We ran r2SCAN on a (11-20) film of RbNaTlBi (about 11 Å thick (on the ordered crystal's own axes), with K for the outermost Na) and found that its electron affinity (EA) is 1.68 eV.